r2SCAN+rVV10 predicts that a free-standing (011) film of 12 cation layers cut from polar orthorhombic (Pca21) HfO2 (polar axis c, with 1 × (OH⁻ added on the positive face and H⁺ added on the negative face) per 37 Å² cell) (remark: not checked against measurements) has an average nearest-neighbour bond length in cation plane 1 starting from the polarisation's positive face of 2.075 Å, an average nearest-neighbour bond length in cation plane 2 starting from the polarisation's positive face of 2.126 Å, an average nearest-neighbour bond length in cation plane 3 starting from the polarisation's positive face of 2.134 Å, an average nearest-neighbour bond length in cation plane 4 starting from the polarisation's positive face of 2.131 Å, an average nearest-neighbour bond length in cation plane 5 starting from the polarisation's positive face of 2.132 Å and an average nearest-neighbour bond length in cation plane 6 starting from the polarisation's positive face of 2.131 Å.
r2SCAN+rVV10 gives a free-standing (011) slab of monoclinic (P21/c) ZrO2 with 8 cation layers (oxygen replaced with nitrogen on both faces, 1 × (3 out, 2 in) per face per 38 Å² cell) (remark: not checked against measurements) an average nearest-neighbour bond length in cation plane 1 counted inwards from the surface (mean of upper and lower faces) of 2.085 Å, an average nearest-neighbour bond length in cation plane 2 counted inwards from the surface (mean of upper and lower faces) of 2.142 Å, an average nearest-neighbour bond length in cation plane 3 counted inwards from the surface (mean of upper and lower faces) of 2.147 Å and an average nearest-neighbour bond length in cation plane 4 counted inwards from the surface (mean of upper and lower faces) of 2.138 Å.
r2SCAN+rVV10 gives a free-standing (011) slab of polar orthorhombic (Pca21) Hf0.5Zr0.5O2 with 8 cation layers (alternating hafnium and zirconium planes, polar direction c, 1 by 2 cell of area 75 Å² in which the positive face gains 3 F⁻ and the negative face has 3 O replaced by F) (remark: not checked against measurements) an average nearest-neighbour bond length in cation plane 1 starting from the polarisation's positive face of 2.069 Å, an average nearest-neighbour bond length in cation plane 2 starting from the polarisation's positive face of 2.140 Å, an average nearest-neighbour bond length in cation plane 3 starting from the polarisation's positive face of 2.149 Å, an average nearest-neighbour bond length in cation plane 4 starting from the polarisation's positive face of 2.156 Å, an average nearest-neighbour bond length in cation plane 5 starting from the polarisation's positive face of 2.149 Å and an average nearest-neighbour bond length in cation plane 6 starting from the polarisation's positive face of 2.139 Å.